DFT results

1. Ir-site Ta in amorphous Ir₄₅Ta₅₅, mean over sites: RPBE on r2SCAN geometries (remark: not checked against measurements; a learned potential made the glass; some hops end in hardly any well; only 1 site gave a value; sites were chosen for an easy hop of the host's atom) hopping barrier to a neighbouring vacant Ir site 0.21 eV